compound; space group; functional; result; observed
VW4C4N; Pmm2; r²SCAN; formation energy -0.4 eV/atom; -
cubic Tl2TiCl6; Fm-3m; r²SCAN; formation energy -1.6 eV/atom; formation enthalpy = -1330 kJ/mol
tetragonal Rb2FeF6; I4/mmm; r²SCAN; magnetic moment 0.0 μB/atom; -
orthorhombic LiC2N3; Cmc2_1; r²SCAN; magnetic moment 0.0 μB/atom; -
tetragonal Tl2NiVF6; I4/mmm; PBE; magnetic moment 0.0 μB/atom; -
BeMnGeTe4; I-4; r²SCAN+rVV10; "largest atomic moment 4.34 μB; magnetisation 0.00 T; lead of parallel spins over the best other order -8 meV per magnetic atom"; -
KSrTiOsO6; P4mm; r²SCAN+U; formation energy -2.5 eV/atom; -
trigonal La3Mg2NbO9; P-3m1; r²SCAN; formation energy -3.3 eV/atom; -
LaPmO3; Cm; r²SCAN; "density 6.88 g/cm³; energy above competing phases 16 meV/atom"; -
tetragonal NaMgAs; P4/nmm; rev-vdW-DF2; density 2.95 g/cm³; -
TiNi3; P63/mmc; r²SCAN; volume 11 Å³/atom; -
trigonal MnZn2As2; P-3m1; PBE; volume 19 Å³/atom; -
cubic MgAg2Sn; Fm-3m; PBE; "density 7.37 g/cm³; cohesive energy 2.52 eV/atom; states at Fermi level 0.36 per eV per atom"; -
monoclinic YH2Br; P2_1/m; G0W0 with the Bethe-Salpeter equation (from r²SCAN); "energy of the lowest direct exciton by G0W0 and the Bethe-Salpeter equation 4.15 eV; theoretical binding energy of the exciton that the optical gap counts 0.36 eV"; -
HgCd2I6; I-42m; PBE; magnetic moment 0.0 μB/atom; -
trigonal HfCoAs2; P-3m1; r²SCAN; "largest atomic moment 0.96 μB; magnetisation 0.19 T; size of the spin polarisation at Fermi level 38 %; lead of parallel spins over the best other order 20 meV per magnetic atom"; -